Calculated properties

Within r2SCAN, an O vacancy with added F near the interface of amorphous Al2O3 on amorphous SiO2 (0.5 Å into the amorphous SiO2 from interface 1) (remark: one site in one model; a lower state of another sort isn't counted; includes a wider rearrangement of the stack; not checked against measurements) is found to have an energy required to remove the F atom to a free atom, with the Fermi level at the VBM of amorphous Al2O3 of 5.71 eV.

Within HSE06, C on O's site with added F near the interface of amorphous SiO2 on amorphous InGaZnO4 (1.7 Å into the amorphous InGaZnO4 from interface 1) (remark: one site in one model; includes a wider rearrangement of the stack; the passivant doesn't stay bonded at the defect; an unsure charge correction; not checked against measurements) is found to have a binding energy of F relative to a free F atom (positive if bound), charge state +3 before and after binding of 4.97 eV.

Within r2SCAN, an ordinary Si-Si bond with an additional fluorine atom close to the interface between SiO2 and Si0.5Ge0.5(001) coherently strained to Si (z = 1.6 Å into Si0.5Ge0.5, with z = 0 at interface 1) (remark: one site in one model; not checked against measurements) is found to have a binding energy of F relative to a free F atom (positive if bound), charge state +1 before and after binding of 5.57 eV and a binding energy of F in the p-type limit (EF at the Si0.5Ge0.5 VBM, free-atom reference, positive if bound) of 4.01 eV.